When knock-on displacement of In in InAs at a strain of −1.5% is calculated with VASP (LDA), the threshold energy for atomic displacement is 8.96 eV, the energy barrier for return is 0.558 eV and the defect-pair relaxation volume V_rel is -16.9 Å^3. When Tl knocked out of GaAs at −0.25% strain is calculated with PBEsol Born-Oppenheimer dynamics, the threshold energy for atomic displacement is 8.11 eV.